DFT results

crystal	symmetry	functional	result
C₁₆H₁₂MnN₈	C2/c, #15	r2SCAN+rVV10	shear modulus G 3.9 GPa; E 10.6 GPa; Poisson's coefficient ν 0.37; crystal density 1.50 g cm⁻³; bulk modulus 8.9 GPa; AU 5.7
As₂Se₅	Fdd2, #43	r2SCAN+rVV10	me* along c 0.77 m_0; electron effective mass along the a axis 0.98 m_0; electron m* (∥ b) 1.6 m_0
Ta2Ru5Rh	Pbam	r2SCAN	first-neighbor distance r(Ta–Ru) 2.72 Å; first-neighbor distance r(Ru–Rh) 2.73 Å; shortest Ru–Ru distance 2.73 Å
Ba₂TbSbO₆	Fm3̄m, #225	r2SCAN	single-crystal elastic constant C11 289 GPa; single-crystal elastic constant C12 73.5 GPa; single-crystal elastic constant C44 73.5 GPa
NaLi₃FeH₆	R3̄m, #166	r2SCAN	E(VB) − E(VB−1) 0.11 eV
CaIrGe₂	Cmcm, #63	r2SCAN	heat of formation -0.62 eV/atom
wurtzite-derived Mg₂SbN₃	-	r2SCAN	5s orbital population per Sb atom (occupied states) 1.1; DOS-weighted average of E − E_VBM over occupied Sb 5s states -10.67 eV; 5p orbital population per Sb atom (occupied states) 1.4; DOS-weighted average of E − E_VBM over occupied Sb 5p states -3.74 eV; 2p orbital population per N atom (occupied states) 4.7; DOS-weighted average of E − E_VBM over occupied N 2p states -1.94 eV
CsInSn₂F₈	P1̄, #2	r2SCAN	average net Bader charge per Cs atom 0.91 e; average net Bader charge per In atom 2.21 e; average net Bader charge per Sn atom 1.61 e; average net Bader charge per F atom -0.79 e
LaYb₃S₆	P2₁/m, #11	r2SCAN+rVV10	5d orbital population per La atom (occupied states) 1.8; 4f orbital population per La atom (occupied states) 0.2; occupied La 4f band centre relative to EF -1.56 eV; 5d orbital population per Yb atom (occupied states) 1.9; 4f orbital population per Yb atom (occupied states) 13.3; occupied Yb 4f band centre relative to EF -1.65 eV
Y₃BiO₃	C2/m, #12	r2SCAN	single-crystal elastic constant C46 1.8 GPa
Mg₃Ni₂In₇	Cmmm, #65	r2SCAN	absorption cross section per particle volume (C_abs/V) for a small sphere immersed in water, 400 to 700 nm 11 μm²/μm³; absorption cross section per particle volume (C_abs/V) for a small sphere immersed in water, 700 to 1350 nm 2.7 μm²/μm³
C₆H₆N₄O₈	P1̄, #2	r2SCAN+rVV10	average net Bader charge per C atom 0.90 e; average net Bader charge per H atom 0.15 e; average net Bader charge per O atom -0.78 e; average net Bader charge per N atom -0.02 e
Y3BiRu4O14	R-3m	r2SCAN	K/G 2.19; longitudinal speed of sound 6.84 km/s; speed of sound (transverse waves) 3.64 km/s; mean acoustic wave velocity 4.07 km/s; T_Debye 528 K; minimum phonon thermal conductivity 1.5 W/m-K
Rb₄BrClF₂	Imma, #74	r2SCAN+rVV10	first-neighbor distance r(Rb–F) 2.85 Å; first-neighbor distance r(Rb–Cl) 3.24 Å; first-neighbor distance r(Rb–Br) 3.29 Å
Pd₂Pt₃Al₃	Immm, #71	r2SCAN	free-carrier plasma energy without interband screening 5.49 eV; smallest eigenvalue of the unscreened plasma frequency tensor 4.83 eV; lowest plasmon excitation energy 19.48 eV; −ε′/ε″ (633 nm) 0.49; solar energy absorption of an opaque layer 36 %; light transmittance τv of a 10 nm layer 29 %
Ir₃Te₄Se₂	C2/m, #12	r2SCAN	absorption cross section per particle volume (C_abs/V) for a small sphere immersed in water, 400 to 700 nm 9.4 μm²/μm³; absorption cross section per particle volume (C_abs/V) for a small sphere immersed in water, 700 to 1350 nm 3.6 μm²/μm³
Ti₈Al₄CN₃	P3̄m1, #164	r2SCAN	V/N 13.3 Å3/atom
Fe₅Sb₂	Ibam, #72	r2SCAN	shortest Fe–Fe distance 2.45 Å; first-neighbor distance r(Fe–Sb) 2.63 Å
BaCuInP₂	C2/m, #12	r2SCAN	E(VB) − E(VB−1) 0.24 eV
Se₂IBr	C2/c, #15	r2SCAN+rVV10	4p orbital population per Se atom (occupied states) 4.0; DOS-weighted average of E − E_VBM over occupied Se 4p states -3.46 eV; 5p orbital population per I atom (occupied states) 5.0; DOS-weighted average of E − E_VBM over occupied I 5p states -2.40 eV; 4p orbital population per Br atom (occupied states) 5.1; DOS-weighted average of E − E_VBM over occupied Br 4p states -2.93 eV
HfTiON₂	I4mm, #107	HSE06	calculated Eg (direct) 2.54 eV; bandgap calculated with spin–orbit coupling (SOC) 2.14 eV; calculated smallest direct gap including spin–orbit coupling (SOC) 2.47 eV
KLi2AsSe4	I-42m	r2SCAN+rVV10	in-plane (ab) electron effective mass 0.55 m_0; me* along c 0.47 m_0
YAuGa₆	P4/mmm, #123	r2SCAN	V/N 19.1 Å3/atom
PdPt₂Cu	P4/mmm, #123	r2SCAN	Vzz at the Pd nucleus 1.04 ×10²¹ V/m²; palladium electric field gradient (EFG) asymmetry parameter 0.00; Pd NQCC (absolute value) 16.6 MHz; highest Pd NQR frequency 4.97 MHz; Vzz at the Cu nucleus -0.67 ×10²¹ V/m²; copper electric field gradient (EFG) asymmetry parameter 0.00
Cs₃LiMg₂Br₈	P3̄m1, #164	r2SCAN+rVV10	in-plane (ab) electron effective mass 0.38 m_0; me* along c 0.37 m_0
Hf₄PS₅	C2/m, #12	r2SCAN	bandwidth of hyperbolic dispersion 0.57 eV; average interband dielectric loss factor ε″ over the 800–2500 nm band 7.5
CsRbGeOSeS	C2/m, #12	r2SCAN+rVV10	calculated bandgap 3.02 eV
VCrRh₂	P4/mmm, #123	r2SCAN	Vzz at the V nucleus -0.98 ×10²¹ V/m²; vanadium electric field gradient (EFG) asymmetry parameter 0.00; V NQCC (absolute value) 1.23 MHz; highest V NQR frequency 0.264 MHz; Vzz at the Cr nucleus -1.70 ×10²¹ V/m²; chromium electric field gradient (EFG) asymmetry parameter 0.00
KNa(OH)₂	I4/mcm, #140	r2SCAN	m*_DOS (electrons) 0.47 m_0; effective density of states in the conduction band at 300 K 8.1e+18 cm^-3; ΔE to next CB 3.19 eV; effective mass (holes) 3.7 m_0; valence band DOS mass 5.5 m_0; effective density of states for holes at T = 300 K 3.2e+20 cm^-3
K₃Pt₂S₄	Cmcm, #63	r2SCAN+rVV10	heat of formation -0.96 eV/atom
Ti₇TaC₈	Fm3̄m, #225	r2SCAN	free-carrier plasma energy without interband screening 4.50 eV; lowest plasmon excitation energy 11.81 eV; solar energy absorption of an opaque layer 51 %; light transmittance τv of a 10 nm layer 26 %; average interband dielectric loss factor ε″ over the 800–2500 nm band 11
monoclinic double perovskite Sr₂SmNbO₆	-	r2SCAN	single-crystal elastic constant C46 8.5 GPa